Calculated properties

According to HSE, monoclinic TiAg4SiTe6 (No. 8) has a density of 5.660 g/cm³, a mean distance to the nearest neighbour of 2.612 Å, a lattice constant a of 7.680 Å, a lattice constant b of 13.15 Å, a lattice constant c of 7.394 Å and a β of the conventional cell of 90.71 °. At the r²SCAN level, the (100) surface of monoclinic MoNbGe4 (No. 12) (film 12.5 angstroms in thickness) shows a mean distance to the nearest neighbour of 2.667 Å, a distance between the film's outermost nuclei of 10.86 Å and a shortest distance between two atoms of 2.610 Å. According to MACE-MPA-0 (machine-learned potential), tetragonal PtTl2Cl5Br (No. 107) has a lowest optical phonon at the zone centre (negative if imaginary) of 20.71 cm⁻¹. At the vdW-DF3-opt1 level, the (11-20) surface of trigonal ZnAuLaAs2 (No. 156) (film 8.6 angstroms in thickness) shows an ionization potential of 4.06 eV. According to PBEsol+DMFT, KSrNb2O6 (Cmmm) has a largest lasting moment of a d shell in the paramagnet of 0.126 μB and a largest instantaneous moment of a d shell of 1.420 μB. At the r²SCAN+SOC level, the point defect Zr(In) in CsCl-type InRh (Zr doping level: 12.5%) shows a density of states within about 0.4 eV of the Fermi level of 0.486 states/eV per atom. According to SOGGA11, the neutral point defect Vac(Pd) (6-fold site) in orthorhombic ZnPd3O6 (No. 65) (supercell of 40 atoms) (remark: doubtful: the moment doesn't fit the electron count, so bands are partly filled on this k-mesh) has a net spin moment of the cell of 3.056 μB and a largest spin moment on one atom of 0.233 μB. At the WC level, the neutral point defect Vac(Mg) in monoclinic ZrMg2O4 (No. 12) (supercell of 42 atoms) shows a net spin moment of the cell of 2 μB and a largest spin moment on one atom of 0.569 μB. According to HSE, rhombohedral Sn3Au3In (No. 148) has a calculated band gap of 0.00 eV. According to SevenNet-0 (machine-learned potential), the (11-20) surface of rhombohedral Pt3Sc2Mg2 (No. 166) (film 9.1 angstroms in thickness) has a surface energy of 1.07 J/m2. According to SevenNet-0 (machine-learned potential), the neutral point defect Al(B) in tetragonal AlB4N5 (No. 82) (pure-element reservoirs, 30-atom supercell) has a formation energy of 1.33 eV. At the optB86b-vdW level, vanadium on the titanium site (site 1 of 2) in hexagonal barium titanate (No. 194) (substitution level 1/6) (remark: doubtful: it includes the strain energy of another functional's geometry) shows a substitution energy of 2.34 eV.